First-principles data

We ran r2SCAN meta-GGA on TiRh4Zn2Ge (P4/mmm) and found that its length of lattice vector a is 4.208 angstrom and its c-axis lattice parameter is 6.143 angstrom.

When a two-dimensional crystal of Zr2TiS4Se2 (Cm) (2-layer stack) is calculated with rVV10, the calculated E_gap is 0.43 eV.

When the neutral F self-interstitial in NaSnGaF6 (P312) (27-atom supercell) is calculated with DFT (PBEsol), the calculated maximum gap around the Fermi energy is 2.520 eV and the calculated HOMO-LUMO gap is 0.318 eV.

When Fe6Co (I4/mmm) is calculated with PBEsol+SOC, the density of states within about 0.2 eV of the Fermi energy is 0.810 states/eV per atom, the largest atomic spin magnetic moment is 2.535 μ_B and the max. abs. orbital moment on a single atom is 0.069 μ_B.

We ran DFT (PBEsol) on Mn substituting for Ni in Y2PtNiC (P4/mmm) (1 in 6) and found that its length of lattice vector a is 4.900 angstrom, its c-axis lattice parameter is 3.591 angstrom, its average bond length at the dopant site (2 nearest neighbors) is 1.799 angstrom and its per-atom volume change ΔV/V_0 is 0.138 %.

We ran DFT (PBEsol) on Ni2AuIn(1 0 0) (I-4m2) (t_film = 3.8 Å) and found that its E_vac − E_F is 4.41 eV.

We ran DFT (PBEsol) on a slab cut parallel to the (010) plane of Y2NiGe (≈8-Å-thick layer with the outermost Ni substituted by Fe, indices in the ordered crystal's lattice basis) and found that its E_vac − E_F is 3.48 eV.

When a neutral In monovacancy (site 1 of 5) in In5GaAs4Sb2 (Pmm2) (24-atom supercell) is calculated with r²SCAN+D3(BJ)-ATM (remark: doubtful: the moment doesn't fit the electron count, so bands are partly filled on this k-mesh), the net spin magnetisation per cell is 1.148 μ_B and the largest atomic spin magnetic moment is 0.248 μ_B.

We ran DFT (PBEsol) on NaCl-type plutonium telluride(1 1 0) (t_film = 10.9 Å) and found that its mean nearest-neighbor separation is 3.055 angstrom, its film thickness measured between the outermost atomic centers is 8.990 angstrom and its shortest nearest-neighbor distance is 3.007 angstrom.

When a neutral K vacancy (12-fold site) in K8Na3Tl13 (R-3m) (24-atom cell) is calculated with HISS, the density of states within about 0.4 eV of the Fermi energy is 0.441 states/eV per atom.

We ran MS0 on the (110) surface of BaCaAu2 (Fm-3m) (10.7 Å film) (remark: doubtful: it includes the strain energy of another functional's geometry) and found that its surface energy is 0.36 J/m^2.

When TiBr2I (Cmcm) is calculated with rev-vdW-DF2, the mean atomic volume is 30.3 Å³ per atom.